DFT results

## single In adatom at an A step (with a square microfacet) of Hf(0001)
transition-state theory on RPBE with PBEsol's prefactor results
remark: the same calculation in r2SCAN+rVV10 missed its lab check on barriers; the slab's magnetism may be an artefact; the prefactor is assumed, and may be tenfold off
per-path rate constant for interlayer exchange down the step at 25 °C: 8.8 s⁻¹
per-path rate constant for interlayer exchange down the step at 100 °C: 1700 s⁻¹
per-path rate constant for interlayer exchange down the step at 250 °C: 690000 s⁻¹
per-path rate constant for interlayer exchange down the step at 400 °C: 1.9e+07 s⁻¹